First-principles data

At the PBEsol level, rock salt zirconium nitride (Fm-3m, no. 225) shows a mean free path of electrons at 300 K of 6.098 nm.
At the r²SCAN level, SrSn2Si2 (P-3m1, no. 164) (remark: doubtful) shows a mean free path of electrons at 300 K of 10.55 nm.